{"compound": "Ga3N4Y", "space_group": "Pmm2, no. 25", "method": "AM05", "average high-frequency dielectric constant": 6.675, "static refractive index n(0) averaged over directions": 2.584}
{"compound": "B4V", "space_group": "Immm, no. 71", "method": "DFT-PBEsol", "lowest ω_opt(Γ) (< 0 if imaginary) [cm-1]": 419.6}
{"compound": "MgY4Zn", "space_group": "P4/mmm, no. 123", "method": "DFT-r2SCAN", "lowest ω_opt(Γ) (< 0 if imaginary) [cm-1]": 68.27}
{"compound": "MoN5Ta2W2", "space_group": "P3m1, no. 156", "method": "PET-OMat-S (machine-learned potential)", "lowest ω_opt(Γ) (< 0 if imaginary) [cm-1]": 58.92}
{"compound": "O8PbSn3", "space_group": "Pm, no. 6", "method": "DFT-HSE06", "computed energy gap [eV]": 1.90}
{"compound": "Cu2NaSe4V", "space_group": "P-42m, no. 111", "method": "PET-OMAD-S (machine-learned potential)", "single-crystal elastic constant C11 [GPa]": 54.54, "single-crystal elastic constant C12 [GPa]": 11.33, "single-crystal elastic constant C13 [GPa]": 7.55, "single-crystal elastic constant C33 [GPa]": 31.49, "single-crystal elastic constant C44 [GPa]": -1.89}
{"compound": "Zn4STe3", "space_group": "P3m1", "method": "DFT (LDA)", "E_f [eV per atom]": -0.49}
{"compound": "CaBiS2Br", "space_group": "C2/m", "method": "MS-B86bl", "volume [Å^3/atom]": 29.2}
{"compound": "Be2CdS2Se", "space_group": "Imm2, no. 44", "method": "DFT-r2SCAN", "static k value": 8.9}
{"compound": "GeN", "space_group": "Pnnm, no. 58", "method": "DFT-r2SCAN", "mass per unit volume [g/cm³]": 4.929, "mean NN distance [Å]": 1.842, "lattice parameter along the a axis [Å]": 4.946, "unit-cell edge length b [Å]": 7.706, "unit-cell edge length c [Å]": 3.063, "⟨d_NN⟩ (Ge site, 4-fold coordination) [Å]": 2.002}
{"compound": "La3Zn", "space_group": "P4/mmm, no. 123", "method": "PET-OMat-S (machine-learned potential)", "volume [Å^3/atom]": 31.7}
{"compound": "MgO4SiZn", "space_group": "Imma, no. 74", "method": "AK13", "harmonic average of the effective mass of holes over crystal directions [m0]": 1.065}